Computed values

[DFT-r2SCAN] AlAs in F-43m, slip by 1/2[1-10] on (111), in the shuffle set, under 2% tensile biaxial strain in the plane: slip vector length = 4.096 Å
[DFT-r2SCAN] BAs in F-43m, 1/2[1-10](111) slip, in the shuffle set, with 2×10²⁰ free electrons per cm³: slip vector length = 3.383 Å